First-principles data

Cu$_2$NiZn in No. 225 | PET-OMat-S (machine-learned potential) (remark: without LO-TO splitting) | highest zone-center phonon 236 cm⁻¹
AlRbSi in No. 187 | DFT-HSE06 (remark: without LO-TO splitting) | highest zone-center phonon 444 cm⁻¹
ordered Hg$_{0.75}$Mg$_{0.25}$S in No. 215 | DFT-PBEsol (remark: without LO-TO splitting) | highest zone-center phonon 326 cm⁻¹
ordered Ba$_{0.5}$Ca$_{0.5}$F$_2$ in No. 36 | DFT-r2SCAN (remark: without LO-TO splitting) | highest zone-center phonon 437 cm⁻¹
MgSnHg2S4 in I-42m | HISS (remark: without LO-TO splitting) | highest zone-center phonon 329 cm⁻¹
orthorhombic Br$_3$CsPb | DFT-r2SCAN (remark: without LO-TO splitting) | highest zone-center phonon 148 cm⁻¹
BCNa in No. 194, (0001) plane strained biaxially by +3%, remaining dimensions unchanged | DFT-r2SCAN (remark: without LO-TO splitting) | highest zone-center phonon 942 cm⁻¹
AsGa$_2$In$_3$N$_4$ in No. 160, uniaxial strain ε = +0.75% along [0001] | PET-OMAD-S (machine-learned potential) (remark: without LO-TO splitting) | highest zone-center phonon 643 cm⁻¹